| Formula | Symmetry | System | Theory | Remark | Result |
|---|---|---|---|---|---|
| orthorhombic FeCo2 | Cmcm, no. 63 | - | MACE-MPA-0 (machine-learned potential) | - | V/N 11.4 Å3/atom |
| TiSi2 | - | (001)-oriented film, film thickness ~8 Å | GGA-PBE | - | calculated band gap 0.00 eV |
| monoclinic W2MoSi6 (100) surface | C2/m, no. 12 | 7.8 Å thick | CHGNet 0.3.0 (machine-learned potential) | - | surface energy per unit area 0.62 J/m2 |
| monoclinic Sn2S2SeTe | Cm, no. 8 | 2D form, 2-layer slab | rVV10 | - | average nearest-neighbor distance 2.714 Å; thickness between the outermost atoms 9.691 Å; mean layer spacing 6.248 Å |
| monoclinic Ni2GeSi | P2_1/m, no. 11 | - | GGA-PBE | - | formation energy from the elements -0.40 eV per atom |
| orthorhombic TiTaNbC3 (010) surface | Imm2, no. 44 | 8.8 Å thick | GGA-PBEsol | - | electronic DOS in a window of about ±0.2 eV centered on the Fermi energy 0.243 states/eV per atom |
| monoclinic Si2SnGe | Pm, no. 6 | - | GGA-PBE | - | mean interatomic distance between germanium and its 4 nearest neighbouring atoms 2.520 Å; mean interatomic distance between tin and its 4 nearest neighbouring atoms 2.626 Å |
| monoclinic SnSi5C6 | Pm, no. 6 | - | GFN1-xTB (tight binding) | - | orientationally averaged effective hole mass (harmonic average) 0.894 m₀ |
| orthorhombic TiSi (100) surface | Cmmm, no. 65 | 3.6 Å thick | GGA-PBE | - | average nearest-neighbor distance 2.666 Å; separation of the film's two opposite outermost atomic planes 2.001 Å; separation of the closest pair of atoms 2.666 Å |
| Ge2PbC3 | P3m1 | Al substituting for Pb, 1 in 4 | optB86b-vdW | - | electronic DOS in a window of about ±0.4 eV centered on the Fermi energy 0.213 states/eV per atom |
| SrNi2As2 | - | (101)-oriented film, ≈8-Å-thick layer, indices in the ordered crystal's lattice basis | GGA-PBEsol | - | lattice parameter along the a axis 4.120 Å; b-axis length 10.95 Å; average nearest-neighbor distance 2.432 Å; thickness between the outermost atoms 6.738 Å |
| monoclinic W3GeSi5 (010) surface | Cm, no. 8 | 4.6 Å thick | GGA-PBEsol | - | average nearest-neighbor distance 2.510 Å; separation of the film's two opposite outermost atomic planes 3.796 Å; separation of the closest pair of atoms 2.472 Å |
| VWCrN3 | P3m1 | - | r2SCAN+rVV10 | - | electronic DOS in a window of about ±0.4 eV centered on the Fermi energy 0.637 states/eV per atom |
| 2H-TaS2 | P63/mmc | N substituting for S, 1 in 16 | optB88-vdW | doubtful: it includes the strain energy of another functional's geometry | substitutional energy 1.30 eV |
| B2 RuAl (110) surface | - | 8.4 Å thick | GGA-PBE | - | electronic DOS in a window of about ±0.2 eV centered on the Fermi energy 0.858 states/eV per atom |
| Bi2Se | I41/amd | - | GGA-PBEsol | - | lattice parameter along the a axis 8.169 Å; c-axis length 5.624 Å |